Calculated properties

bare (100)-oriented silicon surface with asymmetric dimers in a primitive (2×2) pattern, surface Si atom (bonded to 3 Si, and to Cl of the adsorbate; 0.3 Å below the adsorbate-free surface's top heavy atom) beside reacted SiMe2Cl2 (split into C2H6ClSi (on Si) and Cl (on Si)), coverage = 0.85/nm2 | PBEsol ΔSCF on r2SCAN+rVV10 geometries (remark: its lab check passed, but had no case like this; other products may be lower) | Si 2p3/2 core-level binding energy (CLBE, from the surface's pre-adsorption vacuum level, aligned to one measured peak) 105.12 eV | Si 2p3/2 binding energy shift relative to the substrate peak 0.78 eV
bare NiSi(010), in the setting Pnma, whose b is the shortest axis, surface Si atom (bonded to 4 Ni and Si, and to C of the adsorbate; 0.1 Å above the adsorbate-free surface's top heavy atom) beside intact adsorbed CO2, coverage 0.89 per nm² | PBEsol ΔSCF on r2SCAN+rVV10 geometries (remark: its lab check passed, but had no case like this; the thin slab distorts; the surface is metastable, as it has a lower form) | binding energy of the Si 2p3/2 photoemission line (zero at the Fermi level, calibrated using one measured line) 99.41 eV | Si 2p3/2 binding energy shift relative to the substrate peak -0.35 eV
α-cristobalite SiO2(101) with 2.4 OSiMe3 and 2.4 OH per nm², surface Si atom (bonded to O and 2 C, and to F of the adsorbate; 1.5 Å below the adsorbate-free surface's top heavy atom) beside reacted XeF2 (split into Xe (with no bond to the surface), F (on Si) and CH3F (with CH3 from the slab, with no bond to the surface)), coverage 0.61 per nm² | PBEsol ΔSCF on r2SCAN+rVV10 geometries (remark: its lab check passed, but had no case like this; one of several forms of this termination; other products may be lower) | Si 2p3/2 core-level binding energy (CLBE, from the surface's pre-adsorption vacuum level, aligned to one measured peak) 106.76 eV | Si 2p3/2 binding energy shift relative to the substrate peak -0.82 eV
bare CoSi2(111) slab whose topmost trilayer is Si–Co–Si, surface Si atom (bonded to 3 Co and 2 Si, and to Al of the adsorbate; level with the adsorbate-free surface's top heavy atom; one of 3 alike) beside reacted AlMe3 (split into CH3Al (on Co and Si) and 2 × CH3 (on Si)), coverage = 0.91/nm2 | RPBE ΔSCF on r2SCAN+rVV10 geometries (remark: its lab check passed, but had no case like this; other products may be lower) | binding energy of the Si 2p3/2 photoemission line (zero at the Fermi level, calibrated using one measured line) 98.83 eV | Si 2p3/2 binding energy shift relative to the substrate peak -0.67 eV